At the DFT (r2SCAN) level, AgGaP2Se6 [P-31c] shows a heat of formation of -0.3 eV/atom.

According to DFT (r2SCAN), FeAu(CN)3 [P2_1/m, no. 11] has a heat of formation of 0.4 eV/atom.

According to r²SCAN+U, Cs2V2HBr5 [Ama2, no. 40] has a heat of formation of -1.4 eV/atom.

According to hybrid DFT (HSE06), LiScSiO4 [Pnma, no. 62] has a heat of formation of -3.1 eV/atom.

At the r²SCANh level, LiMg2AlS4 [Pmn2_1, no. 31] shows a heat of formation of -1.6 eV/atom.

At the DFT (r2SCAN) level, Ta4O7Cl5 [Cmmm, no. 65] shows a heat of formation of -2.5 eV/atom.

According to DFT (PBE), AgCl5 [R3m, no. 160] has a heat of formation of -0.2 eV/atom.

According to r²SCAN+rVV10, LiCuNi2O6 [R3, no. 146] has a heat of formation of -1.1 eV/atom.

According to r²SCAN+U, NaVCl3 [R-3, no. 148] has a heat of formation of -1.8 eV/atom.

According to r²SCAN+rVV10, Ga2HfBr6 [P-31m, no. 162] has a heat of formation of -1.1 eV/atom.

At the DFT (r2SCAN) level, Mn2SnSb [P6_3/mmc, no. 194] shows a heat of formation of -0.1 eV/atom.

At the r²SCAN+rVV10 level, Cs2Co2Se2Cl [I4/mmm, no. 139] shows a heat of formation of -1.1 eV/atom.